DFT results

r²SCAN+rVV10 predicts that a polar Pca2_1 Hf0.5Zr0.5O2(001) slab between the (110) faces of two molybdenum electrodes shorted together (monodomain ferroelectric 4 cation layers thick, bcc Mo strained to be commensurate with it, ordered cation sublattice, sharp interfaces, zero of polarization at cubic fluorite) (remark: not checked against measurements; rough, as the film has no bulk-like middle) has an out-of-plane polarization at the film center normalized to the bulk value of 96 %.
r²SCAN+rVV10 predicts that a shorted capacitor of tetragonal (P4mm) BaTiO3 (001) between VN(001) electrodes (17 cation planes thick, ending in TiO2, rock-salt VN strained to fit the film, abrupt single-domain model) (remark: not checked against measurements; carriers spilled into the film in r2SCAN+rVV10, so barriers and fields reflect a pinned band edge, not the interface) has an out-of-plane polarization at the film center normalized to the bulk value of 93 %.
r²SCAN+rVV10 gives a shorted capacitor of polar (Pca21) Hf0.5Zr0.5O2 (001) between W(110) electrodes (8 cation planes thick, ordered alloy, bcc W strained to fit the film, abrupt single-domain model, polarization counted from cubic fluorite, with 1/2 H added for each outermost cation at its top interface, polarized toward the top interface) (remark: not checked against measurements) an out-of-plane polarization at the film center normalized to the bulk value of 105 %.
r²SCAN+rVV10 predicts that tetragonal (P4mm) KNbO3(001) sandwiched between short-circuited Al(001) electrodes (17 cation planes thick, ending in NbO2, fcc Al strained to fit the film, abrupt single-domain model) (remark: not checked against measurements; carriers spilled into the film in r2SCAN+rVV10, so barriers and fields reflect a pinned band edge, not the interface) has an out-of-plane polarization at the film center normalized to the bulk value of 94 %.
r²SCAN+rVV10 predicts that a shorted capacitor of tetragonal (P4mm) PbZr0.5Ti0.5O3 (001) between SrO-ended SrIrO3(001) electrodes (17 cation planes thick, ending in (Zr,Ti)O2, ordered alloy, cubic perovskite SrIrO3 strained to fit the film, abrupt single-domain model) (remark: not checked against measurements; a band edge is near the Fermi level in r2SCAN+rVV10, so carriers may spill into the film) has an out-of-plane polarization at the film center normalized to the bulk value of 79 %.
r²SCAN+rVV10 predicts that a capacitor stack at 0 V (film: wurtzite Al0.67Sc0.33N (0001), both electrodes: Re (0001)) (abrupt-interface single-domain model, film of 8 cation layers, zigzag-chain ordering of the minority cation, hcp Re coherently strained to the film) (remark: not checked against measurements) has an out-of-plane polarization at the film center normalized to the bulk value of 101 %.
r²SCAN+rVV10 gives FE BaTiO3 (tetragonal, P4mm, (001) orientation) contacted on both sides by TiN(001) electrodes shorted together (16 cation planes thick, ending in TiO2 below and BaO above, rock-salt TiN strained to fit the film, abrupt single-domain model, polarized toward the top interface) (remark: not checked against measurements; the electrode is strained by up to 6.1%; carriers spilled into the film in r2SCAN+rVV10, so barriers and fields reflect a pinned band edge, not the interface) an out-of-plane polarization at the film center normalized to the bulk value of 85 %.
r²SCAN+rVV10 predicts that a polar Pca2_1 Hf0.5Zr0.5O2(001) slab between the (110) faces of two nickel electrodes shorted together (8 cation layers, ordered cation arrangement, fcc nickel pseudomorphic to the film, single ferroelectric domain, abrupt junctions, P relative to centrosymmetric cubic fluorite) (remark: not checked against measurements) has an out-of-plane polarization at the film center normalized to the bulk value of 116 %.
r²SCAN+rVV10 predicts that tetragonal (P4mm) KNbO3(001) sandwiched between short-circuited Pd(001) electrodes (17 cation planes thick, ending in NbO2, fcc Pd strained to fit the film, abrupt single-domain model) (remark: not checked against measurements; carriers spilled into the film in r2SCAN+rVV10, so barriers and fields reflect a pinned band edge, not the interface) has an out-of-plane polarization at the film center normalized to the bulk value of 81 %.
r²SCAN+rVV10 gives tetragonal (P4mm) PbTiO3(001) sandwiched between short-circuited Pt(001) electrodes (17 cation planes thick, ending in TiO2, fcc Pt strained to fit the film, abrupt single-domain model, with Nb in place of all the outermost cations at its top interface, polarized away from the top interface) (remark: not checked against measurements) an out-of-plane polarization at the film center normalized to the bulk value of 103 %.
r²SCAN+rVV10 predicts that a tetragonal BaTiO3(001) film (space group P4mm) between two short-circuited RuO2-terminated SrRuO3(001) electrodes (monodomain ferroelectric of 25 cation planes with BaO terminations, cubic-perovskite-type SrRuO3 epitaxially strained to it, atomically sharp interfaces) (remark: not checked against measurements; a band edge is near the Fermi level in r2SCAN+rVV10, so carriers may spill into the film) has an out-of-plane polarization at the film center normalized to the bulk value of 77 %.
r²SCAN+rVV10 gives a zero-bias junction of w-Zn0.67Mg0.33O(0001) with Ti-terminated TiN(111) on both sides (single-domain film of 8 cation layers, zigzag-chain ordering of the minority cation, NaCl-type TiN coherently strained to the film) (remark: not checked against measurements; the electrode is strained by up to 6.1%; an interface reacted; carriers spilled into the film in r2SCAN+rVV10, so barriers and fields reflect a pinned band edge, not the interface) an out-of-plane polarization at the film center normalized to the bulk value of 105 %.